Computed values

Calculations on La3CoSb (Pm-3m) with MACE-MPA-0 (machine-learned potential) yield a volume of 28.9 Å³/atom.

Calculations on Pt₄AgCu₅ (No. 47) with EAM (force field) yield a volume of 13.1 Å³/atom.

Calculations on Hf₂W₃Pt (No. 166) with PBEsol yield a volume of 17.6 Å³/atom.

With HSE06, we obtain for TaNbV₂O₁₀ (No. 38) a volume of 15.3 Å³/atom.